Calculated properties

Ba1 O6 Sr1 Ta2 (space group #123) / PBEsol / lowest optical phonon at the zone centre (negative if imaginary) 74.68 cm⁻¹ / resistivity from phonons at 300 K (in the basal plane) 9.427 μΩ cm / resistivity from phonons at 300 K (along c) 9.341 μΩ cm / electron-phonon coupling constant λ 0.232 / electrons' mean free path at 300 K 16.17 nm
Ba1 Mg2 S2 Se1 (space group #71), +1.5% uniaxial strain parallel to [001] / PBEsol / static permittivity 15.0
Mn1 Pt5 (space group #65) / PET-OMat-S (machine-learned potential) / volume 15.3 Å³/atom
C2 Hf3 S2 Zr1 (space group #156) / r2SCAN / energy of formation -1.55 eV/atom